AlPd3 [I4/mcm, no. 140] was studied in r2SCAN, where its volume-normalized absorption cross section of a small nanosphere in water (400–700 nm) equals 16 μm²/μm³ and its volume-normalized absorption cross section of a small nanosphere in water (700–1350 nm) equals 5.1 μm²/μm³.